Calculated properties

A Ca(Mo) center in 2H-molybdenum(IV) selenide (25% Ca) was studied in HSE06+D3(BJ) (remark: doubtful: the step to a band edge, which was taken from another method's bands, may not hold here), where its calculated HOMO-LUMO energy gap ΔEHL equals 0.000 eV.
A vanadium-for-Ru substitution in RuAl2 in Fddd (1 in 8) was studied in M05 (remark: doubtful: the moment doesn't fit the electron count, so bands are partly filled on this k-mesh), where its calculated HOMO-LUMO energy gap ΔEHL equals 0.000 eV, its total spin magnetic moment of the cell equals 2.75 Bohr magnetons and its largest atomic spin magnetic moment equals 2.155 Bohr magnetons.
Within DFT (LDA), a Cu(Cd) center (site 1 of 3) in MgCd7O8 in P3m1 (14.3% Cu) is found to have a calculated HOMO-LUMO energy gap ΔEHL of 0.000 eV.
Within hybrid DFT (HSE06), Ge substituting for Mo in alpha-MoO3 in Pnma (25% Ge) is found to have a calculated HOMO-LUMO energy gap ΔEHL of 1.203 eV, a total spin magnetic moment of the cell of 2 Bohr magnetons and a largest atomic spin magnetic moment of 0.853 Bohr magnetons.